Calculated properties

## Li$_{2}$MnCoP$_{2}$ (P-4m2), -1% biaxial strain in the (001) plane
MACE-MPA-0 (machine-learned potential) results
softest optical mode frequency at q = 0 (negative if unstable): 177.6 cm⁻¹

## KAgB$_{2}$H$_{8}$ (P3m1)
PET-MAD-S 1.6 (machine-learned potential) results
remark: without LO-TO splitting
highest optical phonon frequency at Γ: 2530 cm⁻¹

## In2GaSb3 (Cc)
GGA-PBE results
bulk elastic modulus: 39 GPa

## ZnSe (P4/nmm)
HSE results
calculated band gap: 2.75 eV
experiment: ZnSe (phase not stated): band gap = 2.7 eV (300 K, direct; zincblende and wurtzite not distinguished)